Simulation summary

Calculations on In on Hf's site near the interface of amorphous HfO2 on amorphous In3GaZn2O8 (2.1 Å into the amorphous HfO2 from interface 1, at a site bonded to 8 O) with HISS (remark: one site in one model; involves a charge at which the stack's own anions bond to each other; the same calculation in HSE06 missed its lab check) yield a (+1/-1) charge transition level above the a-In3GaZn2O8 VBM of 1.43 eV.